Simulation summary

An O atom (neighbours In at 2.04 Å (which has 5 O), In at 2.15 Å (4 O), In at 2.18 Å (5 O); 3.32 Å from the defect) at an O vacancy holding one H (charge -1; as H on metal; the missing O was bonded to 3 In and 1 Zn; nearest metals In at 1.9 Å, In at 2.1 Å, In at 2.6 Å, Zn at 2.7 Å and In at 2.9 Å) in amorphous In-Zn oxide (In:Zn = 2:1) was studied in HSE06 on r2SCAN geometries (remark: such values missed their lab check; a learned potential made the glass; it may ionize in a larger cell; metals trap two of the electrons, and in HSE06 such forms are almost never as stable as charge +1), where its ¹⁷O C_Q equals 5.21 MHz and its asymmetry η_Q of the quadrupole coupling tensor equals 0.48.
Hf on Si's site next to interstitial Cu in alpha-quartz SiO2 [P3221] (in its lowest form at each charge) was studied in r2SCAN (remark: not checked against measurements), where its transition level ε(+2/+1) measured from the VBM equals 0.66 eV, its linear pressure coefficient of ε(+2/+1) − E_VBM equals 67 meV/GPa and its ∂(E_CBM − ε(+2/+1))/∂P equals 26 meV/GPa.
rocksalt-structured AlN with 16.7% of its cation sites taken by Mg and 16.7% by Sn (0 GPa, Al32Mg8Sn8N48 quasirandom supercell, single configuration) was studied in r2SCAN+rVV10, where its effective number of nearest neighbors of N equals 5.8 and its average bond distance of N to its bonded neighbors equals 2.083 Å.
An ordered monolayer of the thiol C8H18S (R-SH → RS* + H*, R = octyl, H* on a surface anion) on clean rutile GeO2(110) (2.8 molecules/nm², 1 per cell) was studied in rev-vdW-DF2 (remark: not checked against measurements; sensitive to the slab's thickness), where its energy of reaction per attached molecule starting from the unfunctionalised substrate and the gas (negative if downhill) equals -2.06 eV and its reaction energy per unit area relative to the uncoated surface and gas-phase molecules (negative = favorable) equals -5.8 eV/nm².
Within rev-vdW-DF2, the reaction Al(EtCp)(CH3)* → Al(EtCp)* + CH3* on Al-terminated NiAl(100) (remark: this method missed its lab check; an adsorbate's ring lies on the surface, and has nearly left its metal) is found to have an activation energy (E_a) relative to the adsorbed reactant state of 0.67 eV.
Within rev-vdW-DF2, the reaction Ru(dmbd)(CO)3* → Ru(dmbd)(CO)2* + CO* on Ru(10-15) precovered with 1.2 dmbd per nm² (1.69 nm² cell, dmbd: 2,3-dimethylbutadiene) (remark: this method missed its lab check on clean surfaces' barriers; the clean surface was searched harder than the layer; only an estimate, as no saddle converged; it binds differently on the clean surface) is found to have an E_TS(covered) − E_TS(clean), both relative to the gas phase of 0.86 eV.
ZrO2, tetragonal, S.G. P42/nmc, cation sites 3.12% Sr and 3.12% Mo (0 GPa, Zr30SrMoO64 quasirandom supercell, single configuration) was studied in r2SCAN (remark: the same calculation in r2SCAN+rVV10 missed its lab check), where its energy difference from the polar Pca2_1 phase, E − E(Pca2_1) equals 2.2 meV per formula unit.
In on Sn's site next to In on Sn's site in rutile SnO2 [P42/mnm] (in its lowest form at each charge) was studied in HSE06 (remark: the supercell may bias an open shell's anisotropy; not checked against measurements), where its change in defect formation energy at -1.5% volumetric strain under hydrostatic deformation, charge state 0 equals 206 meV, its change in defect formation energy at +1.5% volumetric strain under hydrostatic deformation, charge state 0 equals -204 meV, its change in defect formation energy at -2% biaxial strain in the (001) plane for charge state 0 equals 301 meV, its change in defect formation energy at +2% biaxial strain in the (001) plane for charge state 0 equals -283 meV, its E_form(ε = -1%) − E_form(ε = 0), uniaxial σ ∥ [100], q = 0, lowest-energy orientation equals 25 meV and its E_form(ε = +1%) − E_form(ε = 0), uniaxial σ ∥ [100], q = 0, lowest-energy orientation equals -36 meV.